Computed values

We ran EAM (force field) on L10 NiFe (uniaxial strain ε = +3% along [001]) and found that its lowest Γ-point phonon frequency excluding acoustic modes (imaginary reported as negative) is 184.9 cm^-1.
We ran Tersoff (force field) on ordered Ge$_{0.75}$Si$_{0.25}$ (P6$_3$mc) (under +1.5% shear between [0001] and [1$\bar{1}$00]) and found that its lowest Γ-point phonon frequency excluding acoustic modes (imaginary reported as negative) is 73.49 cm^-1.
When SnGe2SiO8 (Pmmm) is calculated with rigid-ion Morse (force field), the lowest Γ-point phonon frequency excluding acoustic modes (imaginary reported as negative) is -101.9 cm^-1.
We ran Stillinger-Weber (force field) on ordered CdSe$_{0.5}$Te$_{0.5}$ (P3m1) and found that its lowest Γ-point phonon frequency excluding acoustic modes (imaginary reported as negative) is 62.63 cm^-1.
When delafossite LaCuO$_2$ (R$\bar{3}$m) is calculated with PBE+D3(BJ), the lowest Γ-point phonon frequency excluding acoustic modes (imaginary reported as negative) is 108.6 cm^-1.
We ran EAM (force field) on ZrTi2 (P6/mmm) and found that its lowest Γ-point phonon frequency excluding acoustic modes (imaginary reported as negative) is -65.04 cm^-1.
We ran MACE-MPA-0 (machine-learned potential) on ScAl$_3$O$_6$ (R3) and found that its lowest Γ-point phonon frequency excluding acoustic modes (imaginary reported as negative) is 157.1 cm^-1.
When ordered Ga$_{0.8}$In$_{0.2}$As (R3m) is calculated with GFN1-xTB (tight binding), the lowest Γ-point phonon frequency excluding acoustic modes (imaginary reported as negative) is 22.87 cm^-1.
When Ga2TeSe (R3m) (-2% biaxial strain in the (0001) plane) is calculated with PBE+D3(BJ), the lowest Γ-point phonon frequency excluding acoustic modes (imaginary reported as negative) is 50.61 cm^-1.
When ordered Si$_{0.5}$Ge$_{0.5}$ (P3m1) (uniaxial strain ε = -1% along [0001]) is calculated with Tersoff (force field), the lowest Γ-point phonon frequency excluding acoustic modes (imaginary reported as negative) is 102.5 cm^-1.
We ran EAM (force field) on Co$_3$Ag (P$\bar{6}$m2) and found that its lowest Γ-point phonon frequency excluding acoustic modes (imaginary reported as negative) is 70.29 cm^-1.
We ran PBE on a sheet of ZrSnS2Se2 and found that its lowest Γ-point phonon frequency excluding acoustic modes (imaginary reported as negative) is 19.04 cm^-1.
We ran SevenNet-0 (machine-learned potential) on KZnBi (P4/nmm) and found that its lowest Γ-point phonon frequency excluding acoustic modes (imaginary reported as negative) is 24.53 cm^-1.
When zinc-blende InP (F-43m) (-1% uniaxial strain along [110]) is calculated with PBE, the lowest Γ-point phonon frequency excluding acoustic modes (imaginary reported as negative) is 290.7 cm^-1.
When GeTi2O6 (C2) is calculated with PBEsol, the lowest Γ-point phonon frequency excluding acoustic modes (imaginary reported as negative) is 81.00 cm^-1, the ε$_∞$ (isotropic average) is 3.425 and the polarization-averaged long-wavelength refractive index is 1.851.
We ran PBEsol on Cu$_2$AuAl (Fm$\bar{3}$m) and found that its lowest Γ-point phonon frequency excluding acoustic modes (imaginary reported as negative) is 153.7 cm^-1.
When HgCd$_5$Se$_2$Te$_4$ (P3m1) is calculated with PET-OMat-S (machine-learned potential), the lowest Γ-point phonon frequency excluding acoustic modes (imaginary reported as negative) is 17.52 cm^-1.
When WMoO6 (P4cc) (-0.5% biaxial strain in the (100) plane) is calculated with r²SCAN, the lowest Γ-point phonon frequency excluding acoustic modes (imaginary reported as negative) is -189.5 cm^-1.
We ran PET-OMat-S (machine-learned potential) on ordered Ge$_{0.625}$Si$_{0.375}$ (P3m1) (uniaxial strain ε = -3.6% along [0001]) and found that its lowest Γ-point phonon frequency excluding acoustic modes (imaginary reported as negative) is 52.41 cm^-1.
We ran rigid-ion Morse (force field) on wurtzite MgO (P63mc) (+2.25% shear strain between [1-100] and [11-20]) and found that its lowest Γ-point phonon frequency excluding acoustic modes (imaginary reported as negative) is 156.5 cm^-1.
We ran MACE-MPA-0 (machine-learned potential) on TaCo$_2$Al (P4/mmm) (remark: doubtful: it relaxed to a cell whose proportions differ from the given one's by over 8%) and found that its lowest Γ-point phonon frequency excluding acoustic modes (imaginary reported as negative) is 105.1 cm^-1.
We ran Stillinger-Weber (force field) on ZnHgTe2 (R3m) and found that its lowest Γ-point phonon frequency excluding acoustic modes (imaginary reported as negative) is 45.26 cm^-1.
We ran PBE on B20 CoSi (P213) (+3% shear strain between [001] and [110]) and found that its lowest Γ-point phonon frequency excluding acoustic modes (imaginary reported as negative) is 187.1 cm^-1.
We ran SevenNet-l3i5 (machine-learned potential) on RuCuAl$_4$ (Cmmm) and found that its lowest Γ-point phonon frequency excluding acoustic modes (imaginary reported as negative) is -83.33 cm^-1.
We ran MACE-MPA-0 (machine-learned potential) on Y$_2$CrCoO$_6$ (P$\bar{6}$m2) and found that its lowest Γ-point phonon frequency excluding acoustic modes (imaginary reported as negative) is 55.59 cm^-1.
We ran LDA on cubic Rb$_2$S and found that its lowest Γ-point phonon frequency excluding acoustic modes (imaginary reported as negative) is 86.09 cm^-1 and its ε$_∞$ (isotropic average) is 3.382.
We ran SevenNet-l3i5 (machine-learned potential) on HgAuAlO$_4$ (R3m) and found that its lowest Γ-point phonon frequency excluding acoustic modes (imaginary reported as negative) is -141.4 cm^-1.
When Mg$_4$CdZnO$_6$ (P2/m) is calculated with PET-OMat-S (machine-learned potential), the lowest Γ-point phonon frequency excluding acoustic modes (imaginary reported as negative) is 101.0 cm^-1.
We ran LDA on 1T-HfS$_2$ (under biaxial strain of +1% in the (0001) plane) and found that its lowest Γ-point phonon frequency excluding acoustic modes (imaginary reported as negative) is 152.7 cm^-1.
We ran PET-MAD-S 1.6 (machine-learned potential) on TaWSi$_4$ (Cmmm) (uniaxial strain ε = -2.25% along [001]) and found that its lowest Γ-point phonon frequency excluding acoustic modes (imaginary reported as negative) is 165.9 cm^-1.
When Ba$_2$TiSnO$_6$ (Fm$\bar{3}$m) (at 4 GPa) is calculated with PET-OMat-S (machine-learned potential), the lowest Γ-point phonon frequency excluding acoustic modes (imaginary reported as negative) is 123.8 cm^-1.
When LiGaO$_2$ (Cmmm) is calculated with PBE, the lowest Γ-point phonon frequency excluding acoustic modes (imaginary reported as negative) is 71.27 cm^-1.